Computed values

Crystal & Symmetry & Case & Method & Remark & Result \\
\hline
V5Fe & Cmmm & - & PET-OMat-S (machine-learned potential) & - & lowest optical phonon frequency at Γ (imaginary shown as negative) 142.3 cm-1 \\
ordered Mg0.25Hg0.75S0.5Se0.5 & Fmm2 & - & PET-OMAD-S (machine-learned potential) & - & lowest optical phonon frequency at Γ (imaginary shown as negative) 21.05 cm-1 \\
Al2W5 & R-3m & - & EAM (force field) & - & lowest optical phonon frequency at Γ (imaginary shown as negative) 118.6 cm-1 \\
K4WO5 & I4 & - & SevenNet-l3i5 (machine-learned potential) & - & lowest optical phonon frequency at Γ (imaginary shown as negative) 51.93 cm-1 \\
MnCoIn & I4mm & - & PET-OMat-S (machine-learned potential) & - & lowest optical phonon frequency at Γ (imaginary shown as negative) 145.6 cm-1 \\
V4C2InSn & P-6m2 & - & DFT-PBEsol & - & lowest optical phonon frequency at Γ (imaginary shown as negative) 72.32 cm-1 \\
GaBN2 & P3m1 & - & PET-MAD-S 1.6 (machine-learned potential) & - & lowest optical phonon frequency at Γ (imaginary shown as negative) 266.9 cm-1 \\
FeCoCl3I & P1 & - & PET-OMat-S (machine-learned potential) & - & lowest optical phonon frequency at Γ (imaginary shown as negative) 34.90 cm-1 \\
AmO2 & Fm-3m & - & LDA+U & doubtful & lowest optical phonon frequency at Γ (imaginary shown as negative) 356.7 cm-1 \\
ScZn2SbO6 & R3 & - & DFT-PBEsol & - & lowest optical phonon frequency at Γ (imaginary shown as negative) 102.4 cm-1; ⟨ε_∞⟩ 4.652; orientationally averaged refractive index in the long-wavelength limit 2.157; extraordinary minus ordinary refractive index -0.034 \\
NaAgSe & Cmme & - & DFT-PBEsol & - & lowest optical phonon frequency at Γ (imaginary shown as negative) 38.93 cm-1 \\
U2RhC2 & I4/mmm & - & MACE-MPA-0 (machine-learned potential) & - & lowest optical phonon frequency at Γ (imaginary shown as negative) 82.76 cm-1 \\
uranium boron carbide (UBC) & Cmcm & +1.6% (001) biaxial strain & DFT-PBEsol & - & lowest optical phonon frequency at Γ (imaginary shown as negative) 125.8 cm-1 \\
Co5Pt4Ni & P3m1 & - & EAM (force field) & - & lowest optical phonon frequency at Γ (imaginary shown as negative) 30.41 cm-1 \\
Fr3RbCu4 & Pmmm & - & PET-MAD-S 1.6 (machine-learned potential) & - & lowest optical phonon frequency at Γ (imaginary shown as negative) -29.91 cm-1 \\
XeC2O4F2 & C2/m & - & rVV10 & - & lowest optical phonon frequency at Γ (imaginary shown as negative) 59.57 cm-1 \\